Computed values

## ordered HgSe0.25S0.75 (No. 215)
DFT (LDA) results
energy relative to the composition-weighted average of HgSe and HgS in their F-43m forms: 3.521 meV per atom